First-principles data

* amorphous HfSiO4 network, reaction Si-O + H2O → Si-OH + H-O of one molecule with one Si-O bond, at the bond with the lowest-energy activated complex found: rev-vdW-DF2 on r2SCAN+rVV10 geometries (remark: barely checked against measurements; a learned potential made the glass; probably about 0.2 eV too low, to judge by coupled cluster on molecules; the search is unsure in glasses with a metal; the attacked bond doesn't fully break; includes the molecule's move from another atom, where it may react more easily) barrier height from the molecule's lowest-energy configuration adjacent to the bond 1.37 eV
* Ru(0001) (clean surface), full inhibitor layer of phenol (bound by phenol → C6H5O* + ½ H2), 1.57 nm² slab cell, inhibitor loading 2.5 molecules/nm²: r2SCAN+rVV10 (remark: this method missed its lab check on layers' densities and losses) total reaction energy of the layer divided by its number of molecules -2.84 eV, ΔE_rxn for re-adsorbing the most weakly bound molecule -2.24 eV
* Si(100)-(2×1):H with one H per dimer atom, reaction Mo(cht)(CO)3 → Mo(cht)(CO)2* + CO (Mo(cht)(CO)3 = tricarbonyl(cycloheptatriene)molybdenum), 1.18 nm² periodic slab, gas held at 10 Pa: transition-state theory on rev-vdW-DF2//r2SCAN+rVV10 (remark: this method missed its lab check on sticking probabilities; with estimated vibrations) Arrhenius Ea of the reaction from the adsorbed state at 250 °C 1.51 eV, log10 of the rate constant from the adsorbed state in s⁻¹ at 250 °C -1.5, log10 of the rate constant of the reverse reaction in s⁻¹ at 250 °C 7.6, log10 of the probability of reaction per gas-surface collision at 250 °C -15.4
* amorphous InGaZnO4 of low density (5.53 g/cm³), Ga atom (neighbours O at 1.83, 1.85, 1.88 and 1.93 Å; nearest metal Zn at 3.10 Å; 2.61 Å from the defect) at interstitial H (charge 0; as H on metal; nearest metals Zn at 1.7 Å, Zn at 1.8 Å, Ga at 2.6 Å, Ga at 3.3 Å and Zn at 3.3 Å): HSE06 on r2SCAN geometries (remark: a learned potential made the glass; this form is never the stable one in HSE06) integrated s spin density within the atom's PAW sphere -0.001 electrons, p component of the local spin magnetization in the PAW sphere -0.002 electrons, atomic d spin population ρd within the PAW radius 0.001 electrons
* gaseous ReH3, name: rhenium trihydride: r2SCAN-D4//ωB97X-D3(BJ) (remark: the singlet is spin-contaminated, so the true gap may differ much; a ground state's spin is unsure) singlet energy relative to the quintet (without ZPE) 0.42 eV
* LuPd3 (#221), after r2SCAN structural relaxation: LAK + Boltzmann transport with a constant mean free path (remark: the same calculation in r2SCAN missed its lab check) apparent charge-carrier density from the modulus of the mean Hall constant at 295 K 3.71 ×10²² cm⁻³, Hall mobility per nanometre of carrier mean free path (T = 295 K) 1.08 cm2/V·s
* monoclinic HfO2 (P21/c), F on O's site next to interstitial H, in its lowest form at each charge: DFT (r2SCAN) (remark: its two charges lie on unlike sites or axes; one charge would lose its carrier to a band; not checked against measurements) transition level ε(0/−2) measured from the VBM 4.72 eV, pressure coefficient of the (0/-2) charge transition level with respect to the valence band edge 18 meV/GPa, pressure coefficient of EC − ε(0/-2) -13 meV/GPa
* wurtzite GaN co-doped with Sr (12.5% of cation sites) and Ti (12.5% of cation sites), zero pressure, one Ga36Sr6Ti6N48 SQS: DFT (r2SCAN) (remark: not checked against measurements) thickness-extensional coupling factor squared, k_t² 2.0 %
* gaseous NtBu, name: tert-butylnitrene: CCSD(T)//ωB97X-D3(BJ) (remark: not checked against measurements) vertical ionization energy 10.11 eV, adiabatic ionisation energy to the rearranged cation 6.15 eV, VEA 0.14 eV, anion VDE 0.37 eV
* reaction Al(CH3CH(CH2)CH3)3* + TiCpCl3* → Al(CH3CH(CH2)CH3)3Cl* + TiCpCl2* on Al-terminated γ-TiAl(110): r2SCAN+rVV10//rev-vdW-DF2 (remark: this method puts whole depositions too far uphill; the energy of spin polarization is rev-vdW-DF2's; the slab's lower magnetic state isn't used) reaction energy with each species adsorbed separately -1.00 eV
* aqueous-phase rupture of the Si–O linkage by H2O, facilitated by H3PO4, in gallium silicate modeled as the cluster Si(OH)3-OGa(OH)2(H2O), 3 added explicit waters, c(etchant) = 1 mol/L, along the associative path: ωB97M-V/SMD//B3LYP-D4 (remark: this method missed its lab check; the metal has fewer neighbors than in many solids, so may react far more easily than its film; the metal may hold too few waters; forms with a further bridge, which can be much lower, were left out) activation free energy at 25 °C (largest rise from the reactants or any earlier minimum) 71.6 kJ mol⁻¹, base-10 logarithm of the per-bond Eyring rate in s⁻¹ at 25 °C and an etchant concentration of 1 mol L⁻¹ 0.2
* a-In-Zn-O (cation ratio In:Zn = 1:3), O atom (bonded to 1 In and 3 Zn at 1.94 to 2.18 Å), quenched sample no. 1, free of defects: HSE06 on r2SCAN geometries (remark: such values missed their lab check; a learned potential made the glass) C_Q(¹⁷O) 3.42 MHz